According to DFT (r2SCAN), the Zn2TiO4 (110) surface (space group #91) has a surface energy of 1.07 J/m2.
According to DFT (r2SCAN), the Na2LiMg2In3 (001) surface (space group #115) has a surface energy of 0.50 J/m2.
According to r2SCAN+rVV10, the 2H-SiC (11-20) surface has a surface energy of 3.09 J/m2. As measured, SiC (phase not stated) has a mean surface energy of 2.8 J/m² (ceramic).
According to DFT (r2SCAN), the Ga3GeO6 (110) surface (space group #206) has a surface energy of 0.01 J/m2.
At the r2SCAN+rVV10 level, the Mg4MnTe4S (132) surface (space group #82) shows a surface energy of 0.52 J/m2.
At the DFT (r2SCAN) level, the orthorhombic CaGeO3 perovskite (021) surface shows a surface energy of 1.28 J/m2.
According to r2SCAN+rVV10, the ZnAlNOF6 (20-1) surface (space group #12) has a surface energy of 0.53 J/m2.
At the r2SCAN+rVV10 level, the ordered CdIn3SnAs0.5P4.5 (10-3) surface (space group #3) shows a surface energy of 0.85 J/m2.
According to DFT (r2SCAN), the (11-20) surface of Sr6ScGa(BO3)6 (space group R-3) has a surface energy of 1.03 J/m2.
According to DFT (r2SCAN), the Dy2MgTiO6 (100) surface (space group #6) (remark: may be polar) has a surface energy of 0.86 J/m2.
At the DFT (r2SCAN) level, the Rb2GeH2 (001) surface (space group #2) shows a surface energy of 0.10 J/m2.
At the DFT (r2SCAN) level, the (401) surface of Ba9La2Ti12O36 (space group Cm) shows a surface energy of 1.10 J/m2.